Ta2AlC MAX phase, geometry optimized at the r²SCAN level; GGA-PBEsol; ρ₀λ product along a (constant mean free path approximation) 10.0 ×10⁻¹⁶ Ω m²; resistivity–mean free path product for transport along c, constant-λ approximation 43.2 ×10⁻¹⁶ Ω m²; resistivity-mean free path product ρλ in the constant-λ approximation (from the orientationally averaged conductivity) 13.5 ×10⁻¹⁶ Ω m²
aqueous cleavage of the Si-C bond of Si(OH)2-CH2 in the ring Si(OH)2CH2(SiH2CH2)2 (a cluster model of SiC or SiCO) by F⁻, 3 additional explicit water molecules, 1 M etchant, associative mechanism; ωB97M-V/SMD//B3LYP-D4 (remark: this method missed its lab check); gas-phase electronic energy term in the Gibbs free energy barrier ΔG‡ at 25 °C -41.9 kJ/mol; ΔΔG‡_solv (continuum model, 25 °C) 120.1 kJ/mol; vibrational zero-point term in the activation Gibbs energy at T = 25 °C 7.5 kJ/mol; finite-temperature enthalpy correction to the Gibbs free energy barrier (without ZPVE) at 25 °C -3.4 kJ/mol; entropy term (-TΔS) of the free energy barrier at 25 °C 62.9 kJ/mol
non-crystalline InGaZnO4, O atom (bonded to 2 Ga and 2 Zn; 3.90 Å from the defect) at an O vacancy holding one H (charge -1; as H on metal; the missing O was bonded to 2 Ga and 1 Zn; nearest metals Zn at 1.6 Å, Ga at 1.8 Å, Ga at 1.9 Å, Zn at 3.2 Å and In at 3.3 Å); LAK on r2SCAN geometries (remark: such values missed their lab check; a learned potential made the glass; it may ionize in a larger cell; metals trap two of the electrons, and in HSE06 such forms are almost never as stable as charge +1); ¹⁷O NMR quadrupolar coupling parameter C_Q -1.50 MHz
OH-terminated amorphous SiO2 (4.1 OH nm⁻²), reaction [C4H12NSi]* + Ru(C6H6)(chd) → [C4H12NSi]Ru(C6H6)* + chd (Ru(C6H6)(chd) = (benzene)(1,3-cyclohexadiene)ruthenium) at a full inhibitor layer of bis(dimethylamino)dimethylsilane (bound by SiMe2(NMe2)2 + H* → SiC4H12N* + C2H7N; 2.1 per nm²), surface cell area 1.45 nm²; HSE06-D3(BJ)//r2SCAN+rVV10 (remark: not checked against measurements; from a constrained structure, not a true saddle; one patch of a glass that a learned potential made; the slab has a lower form; the true top may be higher); ΔETS (vs. separated reactants) 2.67 eV; transition-state energy relative to the adsorbed state 3.46 eV
hydroxylated monoclinic ZrO2(-111), with 4.5 bridging OH per nm², reaction Hf(NO3)4 → Hf(NO3)3* + NO3*, 1.33 nm² cell; optB88-vdW//r2SCAN+rVV10 (remark: r2SCAN+rVV10 missed its lab check on barriers; a higher saddle may lie on the way); ΔETS (vs. separated reactants) -2.71 eV
(221)-oriented twin boundary within monoclinic HfO2; GGA-PBEsol (remark: not checked against measurements); W_sep 1.66 J/m2
SiHMe3 adsorbed on bare Si(100), with buckled dimers (p(2×2)), molecular adsorbate, areal density 0.85 nm⁻²; r2SCAN+rVV10; substrate deformation energy E_def,sub 0.11 eV; ΔE_def of the adsorbate 0.18 eV; ΔE_int of the deformed adsorbate and slab -1.18 eV; non-local dispersion part of the adsorption energy -0.29 eV
AlN (aluminum nitride) (P63mc), wurtzite-type, uniaxial deformation normal to (11-20) without Poisson relaxation; RPBE (remark: not checked against measurements; in r2SCAN an instability sets in before the peak); ideal strength under uniaxial strain (first maximum of the true stress) 44.1 GPa; engineering strain at the peak of the tensile stress–strain curve 27 %
bare Cu(111), reaction Hf(NMe2)4 → Hf(NMe2)3* + NMe2* (Hf(NMe2)4 = tetrakis(dimethylamido)hafnium) at a full inhibitor layer of methanesulfonic acid (bound by MeSO3H → CH3SO3* + ½ H2; 5.4 per nm²), 1.48 nm² cell; rev-vdW-DF2//r2SCAN+rVV10 (remark: not checked against measurements; a lower path may exist; the inhibitors move aside, over an unknown barrier; the reference layer relaxed to a lower form); ΔETS (vs. separated reactants) 1.43 eV; transition-state energy relative to the adsorbed state 1.97 eV
cerium-doped HfO2 in the polar Pca2_1 phase, Ce on 6.25% of cation sites, (111) film, 0% biaxial strain, Hf30Ce2O64 SQS cell, homogeneous polarization switching via Pbcm with O crossing the cation planes; LDA (remark: the same calculation in r2SCAN+rVV10 missed its lab check; real films switch at far lower fields); intrinsic switching field from the maximum slope of the energy path, forward 19.6 MV/cm; theoretical intrinsic coercivity from the steepest slope of the polarization-reversal path, backward 19.8 MV/cm
the aqueous cleavage of the Si-O bond of Si(NH2)3-OSiH3 (a cluster model of silicon oxynitride) by water, 3 further explicit waters, in pure water, a second alternative to the lowest path found, associative path; LC-ωPBE-D3(BJ)/SMD//B3LYP-D4 (remark: this method missed its lab check); activation free energy at 25 °C (largest rise from the reactants or any earlier minimum) 88.5 kJ/mol
third transition state in the aqueous cleavage of the Si-N bond of Si(OH)3-NHSi(OH)3 (a cluster model of silicon nitride) by F⁻, 3 further explicit waters, etchant at 1 mol/L, associative path; at this point: Si-N breaks and H transfer; ωB97M-V/SMD//B3LYP-D4; Si-N Wiberg bond order (bond to the leaving group) 0.12; IAO charge on the central Si atom 1.96 e; leaving-nitrogen IAO charge -1.03 e
a-InGaZnO (In:Ga:Zn = 1:3:2), O atom (neighbours In at 2.11 Å (which has 5 O), Ga at 2.12 Å (5 O), Zn at 2.18 Å (5 O), In at 2.24 Å (3 O); 2.36 Å from the defect) at an O vacancy holding one H (charge -1; as H on metal; the missing O was bonded to 2 In, 1 Ga and 1 Zn; nearest metals In at 2.0 Å, In at 2.2 Å, Ga at 2.2 Å, Zn at 2.3 Å and Ga at 3.5 Å); HSE06 ΔSCF on r2SCAN geometries (remark: not checked against measurements; a learned potential made the glass; metals trap two of the electrons, and in HSE06 such forms are almost never as stable as charge +1; without the cell's charged background, about 0.2 eV higher per unit of positive charge); core-electron binding energy shift ΔCEBE of O 1s from the O mean in the defect-free film -1.11 eV
wurtzite AlN with Mg on 4.17% of the cation sites and Si on 4.17% of the cation sites, stress-free, one quasi-random Al44Mg2Si2N48 cell, uniform polarization reversal through the layered hexagonal structure; r²SCAN (remark: not checked against measurements); switching barrier Eb 240.5 meV per formula unit; energy offset of the reversed-polarization state from the starting state, without dopant migration 0.9 meV per formula unit; half of the polarisation reversal 2P_s along the c-axis 134.8 μC/cm2
Rb2SbBr6 (Fm-3m), geometry optimized at the r²SCAN level; r2SCAN+SOC + Boltzmann transport with a constant mean free path (remark: the same calculation in r2SCAN missed its lab check; without dispersion, so weakly bound layers or chains may lie too far apart); weak-field ordinary Hall coefficient at 295 K -5.94 ×10⁻¹⁰ m³/C
titanium-doped HfO2 in the polar Pca2_1 phase, Ti on 6.25% of cation sites, -2% biaxial strain relative to the polar phase's (001) plane, lowest-energy orientation for this phase, one Hf30Ti2O64 SQS cell; r²SCAN (remark: not checked against measurements); energy difference from the polar Pca2_1 film, E − E_film(Pca2_1) -18.5 meV per formula unit
SiH overlayer on Rh(211), supercell area of 1.07 nm²; r2SCAN+rVV10//rev-vdW-DF2 (remark: at best metastable in rev-vdW-DF2; the slab's lower magnetic state isn't used); mean energy of formation per adsorbate from SiH4(g) and H2(g) at 16.9 per nm² -1.33 eV
iPrOH adsorbed on a free monolayer of WSe2, molecular adsorbate, areal density 0.66 nm⁻²; ωB97M-V//r2SCAN+rVV10 (remark: not checked against measurements); binding energy to the surface (negative if bound) -0.39 eV
gas-phase dissociation Hf(tBu)(OMe)3 → Hf(tBu)(OMe)2 + OCH3; B2GP-PLYP-D3(BJ)//ωB97X-D3(BJ) (remark: not checked against measurements); dissociation energy at 0 K 5.47 eV
gaseous Zn(OtBu), name: (tert-butoxo)zinc; ωB97M-V without VV10//ωB97X-D3(BJ); permanent electric dipole moment 1.34 D
Si dangling bond backed by two C and one N near the nitrided SiO2/4H-SiC(11-20) interface, 0.6 Å into the 4H-SiC from interface 1, total charge 0, reaction: Si• + HCl → Si-Cl + H; RPBE (remark: one path at one site in one model; the products have a lower arrangement; not checked against measurements); energy of the final state with respect to the neutral dangling bond plus free HCl 1.28 eV
bare W(110), reaction Hf(NMe2)4 → C8H23HfN4* + H* (by C-H scission; Hf(NMe2)4 = tetrakis(dimethylamido)hafnium) at a full inhibitor layer of 1,3-dimethylimidazol-2-ylidene (bound by IMe → C5H7N2* + ½ H2; 3.4 per nm²), less one molecule per cell,, 1.48 nm² cell, gas at 10 Pa; transition-state theory on rev-vdW-DF2//r2SCAN+rVV10 (remark: not checked against measurements; assumes that the H is carried off; with estimated vibrations); log10 of the net turnover frequency in s⁻¹ at 150 °C, neglecting competing reactions -3.9; log10 of the net turnover frequency in s⁻¹ at 250 °C, neglecting competing reactions -4.5; log10 of the net turnover frequency in s⁻¹ at 350 °C, neglecting competing reactions -4.8
intermediate in the aqueous cleavage of the Si-O bond of Si(OH)2(O⁻)-OSiH3 (a cluster model of SiO2 in an alkali) by F⁻, 3 further explicit waters, etchant at 1 mol/L, associative path; at this point: adduct; ωB97M-V/SMD//B3LYP-D4 (remark: continuum solvation is poor at so high a charge); Si-O Wiberg bond order (bond to the leaving group) 0.52; IAO charge on the central Si atom 1.85 e; leaving-oxygen IAO charge -1.05 e; new-bond Si–F Wiberg index 0.41
tmm ligand loss from Ru(tmm)(CO)3* to give Ru(CO)3* and tmm* on Ru(0001), tmm: trimethylenemethane; optB88-vdW//rev-vdW-DF2 (remark: this method puts whole depositions too far uphill); ΔE of reaction with adsorbates at infinite separation -1.15 eV